| Compound | Symmetry | Theory | Mean separation ⟨d⟩ between barium and its 21 closest neighbors [Å] |
|---|---|---|---|
| BaSrNi4Zn6 | #38 | r²SCAN | 3.499 |